First-principles data

## TaS2 (No. 8)
r2SCAN+D3(BJ) results
mean density of states in a window of roughly ±0.4 eV centred on E_F: 0.612 states/eV per atom

## Sc2InAl2GaN6 (Pm)
HSE results
mass density: 5.616 g/cc
mean nearest-neighbor separation: 2.104 angstrom
a-axis lattice constant: 5.299 angstrom
b lattice parameter: 3.065 angstrom
length of lattice vector c: 7.507 angstrom
angle β between the conventional lattice vectors a and c: 90.16 °